Simulation summary

Calculations on Fe3WCo2Ni2 [Cmm2] with DFT-LDA (remark: doubtful: it includes the strain energy of another functional's geometry) yield an excess enthalpy over a mechanical mixture of Pmmm W2CoNi and Pmmm Fe2CoNi of -44.93 meV atom⁻¹.